Calculated properties

According to HSE06 ΔSCF on r2SCAN+rVV10 geometries, a surface Mg atom (bonded to 4 O, and to 2 F of the adsorbate; 0.2 Å above the adsorbate-free surface's top heavy atom) beside reacted F2 (split into 2 × F (on Mg)) on bare MgO (100) substrate (coverage 0.71 per nm²) (remark: its lab check passed, but had no case like this; other products may be lower) has a Mg 2p3/2 BE shift from the substrate signal of 1.06 eV.